Within DFT-HSE06, the (110) surface of Mg4VO5 in I4/m (ending in MgO over MgO and VO, from the bulk band edges) is found to have an electron affinity of -0.02 eV.